Measurements on InOCl (Pmmn) find a density of 4.64 g/cm³. Calculations on InOCl in R-3m, No. 166 with HSEsol yield a calculated E_g (direct) of 4.06 eV, a density of 5.15 g/cc and a decomposition energy ΔE_d (compound minus competing phases) of 56 meV/atom.
Calculations on Li₂MnSiO₄ in P1, No. 1 with r²SCAN+U yield a maximum local magnetic moment of 4.05 μ_B, a saturation magnetic polarisation J_s of 0.00 T and an energy of the lowest non-ferromagnetic order relative to the ferromagnetic state of -34.3 meV per magnetic atom.